Calculated properties

According to r2SCAN+D3(BJ)-ATM, Si7Ge5P16 (space group P1) (remark: doubtful: it includes the strain energy of another functional's geometry) has a ΔH_mix relative to Si3P4 (P31c) and Ge3P4 (P31c) of 2.352 meV/atom.